Computed values

- orthorhombic CsB2C4 [Amm2, No. 38]: DFT (r2SCAN) theoretical density 3.10 g/cm³, energy relative to competing phases 53 meV per atom, E_coh 6.25 eV per atom, electronic DOS g(EF) 0.30 per eV per atom